Simulation summary

The (100) facet of orthorhombic GeLaPt₂ in Pnma, orthorhombic (11.4 Å thick film) was studied in HSE, where its computed band gap equals 0.00 eV.

The (010) facet of orthorhombic GeNiSc in Pnma, orthorhombic (6.1 Å thick film) was studied in SCAN+rVV10, where its computed band gap equals 0.00 eV.